Computed values

compound  space group  method  result
Hf2N2S  P-3m1  PBEsol on HSE06 bands+SOC  hole mobility at 300 K (in the basal plane) 142.8 cm²/(V s); hole mobility at 300 K (along c) 206.8 cm²/(V s); hole mobility at 300 K (along the stress) 206.8 cm²/(V s); hole mobility at 300 K (across the stress, on average) 142.8 cm²/(V s)
Al2PAs  P-4m2  PBEsol on HSE06 bands+SOC  hole mobility at 300 K (in the basal plane) 168.1 cm²/(V s); hole mobility at 300 K (across the stress, on average) 168.1 cm²/(V s)